Calculated properties

With rev-vdW-DF2, we obtain for the reaction Mo(CH2CHCH2)Cp(CO)* → MoCp(CO)* + CH2CHCH2* on Mo(321) (remark: this method puts whole depositions too far uphill) a reaction energy (each species adsorbed separately) of -0.73 eV.

With rev-vdW-DF2, we obtain for the surface step BH3* + F* → BH2* + HF* on the (111) face of iridium (remark: not checked against measurements) a reaction energy (each species adsorbed separately) of 0.09 eV.

With optB88-vdW//r2SCAN+rVV10, we obtain for the reaction Hf(OiPr)4 → C12H27HfO4* + H* (by C-H scission, with the H going to the surface's N; Hf(OiPr)4 = tetraisopropoxohafnium) on TiN (100), bare (1.78 nm² surface unit cell) (remark: not checked against measurements) a reaction energy (from the separated reactants to the adsorbed products) of -2.67 eV.

Calculations on the reaction NH3* → NH2* + H* on Ru(0001) precovered with 1.3 chd per nm² (1.59 nm² cell, chd: 1,3-cyclohexadiene) with r2SCAN+rVV10//rev-vdW-DF2 (remark: not checked against measurements; the search may have missed a lower arrangement of the layer) yield a reaction energy (each species adsorbed separately) of -0.27 eV.

Calculations on the reaction O-H* + RuO4 → O-RuO3(OH)* at a full inhibitor layer of 1,2,4-triazole (bound by triazole + OH* → C2H2N3* + H2O; 3.4 per nm²) on a-SiO2 (4.1 OH/nm²) (1.45 nm² surface unit cell) with r2SCAN+rVV10 (remark: not checked against measurements; one patch of a glass that a learned potential made; the slab has a lower form) yield a reaction energy (from the separated reactants to the adsorbed products) of 1.22 eV.

With optB88-vdW//rev-vdW-DF2, we obtain for the reaction Pt(MeCp)(CH3)2* → Pt(CH3)2* + (MeCp)* on Pt(111) (remark: this method puts whole depositions too far uphill) a reaction energy (each species adsorbed separately) of -0.31 eV.

With r2SCAN+rVV10, we obtain for the reaction MoO2Cl2 → MoO2Cl* + Cl* at a full inhibitor layer of (dimethylamino)trimethylsilane (bound by SiMe3(NMe2) + H* → SiC3H9* + C2H7N; 3.4 per nm²), less one molecule per cell, on amorphous InGaZnO4 with 6.9 OH per nm² (1.16 nm² cell) (remark: not checked against measurements; one patch of a glass that a learned potential made; the slab has a lower form) a reaction energy (from the separated reactants to the adsorbed products) of -1.92 eV.

Calculations on the reaction Al(N(CH3)3)* → Al* + N(CH3)3* on Ni(111) with rev-vdW-DF2 (remark: this method puts whole depositions too far uphill) yield a reaction energy (each species adsorbed separately) of 0.33 eV.

With HSE06-D3(BJ)//r2SCAN+rVV10, we obtain for the reaction BH2* + H* → BH* + H2(g) (elimination from an adsorbed fragment; the group's H leaves with the other site's H) at two neighbouring rebonded atoms at a step's foot (Si-BH2 and Si-H) on otherwise H-covered Si(001)-2×1 with rebonded SB steps (4.73 nm² cell) (remark: not checked against measurements; a state with two lone dangling bonds may have a lower, spin-polarized form; other bonds change too; the initial surface has a lower form; the path's product lies well above the lowest; the surface rearranged as it relaxed) a reaction energy (to the separated products) of 1.59 eV.

With optB88-vdW//r2SCAN+rVV10, we obtain for the reaction N-H* + Ge2H6 → N-GeH2(GeH3)* + H2 on amorphous Si3N4 with 4.3 NH2 and 4.3 NH per nm² (1.16 nm² cell) (remark: not checked against measurements; its edge-sharing tetrahedra may be unusually reactive; one patch of a glass that a learned potential made; the slab has a lower form) a reaction energy (from the separated reactants to the adsorbed products) of -0.33 eV, a reaction energy (from the separated reactants to the separated products) of -0.19 eV and a desorption energy of the gaseous product of 0.14 eV.

Calculations on the reaction InMe3 → InMe2* + Me* (dissociative adsorption) on bare Rh(111) facet (surface cell area 0.99 nm²) with rev-vdW-DF2//r2SCAN+rVV10 (remark: not checked against measurements; its electronic state is in doubt; r2SCAN+rVV10's magnetism here may be an artefact) yield a reaction energy (from the separated reactants to the product) of -2.35 eV.

Calculations on AlHI2(a) → AlI2(a) + H(a) on RhAl(110)-Al/Rh with optB88-vdW//rev-vdW-DF2 (remark: this method puts whole depositions too far uphill; a bond is so stretched that an adsorbate may be little more than its pieces; a pose with a barely broken bond is lower) yield a reaction energy (each species adsorbed separately) of -0.06 eV.